According to r²SCAN, ordered CsK0.5Rb0.5S3 (space group Cm, monoclinic) has a v_t (polycrystal) of 1.657 km s⁻¹ and a Debye temperature derived from elastic moduli of 173.3 K. According to SevenNet-l3i5 (machine-learned potential), TaVIr2 (space group I4mm, tetragonal) has a v_t (polycrystal) of 2.013 km s⁻¹ and a Debye temperature derived from elastic moduli of 274.1 K. At the r²SCAN level, YFe2Al2 (space group I4/mmm, tetragonal) shows a v_t (polycrystal) of 2.896 km s⁻¹ and a Debye temperature derived from elastic moduli of 374.0 K. According to PET-OMat-S (machine-learned potential), HfCr2N (space group Immm) has a v_t (polycrystal) of 2.519 km s⁻¹ and a Debye temperature derived from elastic moduli of 354.7 K.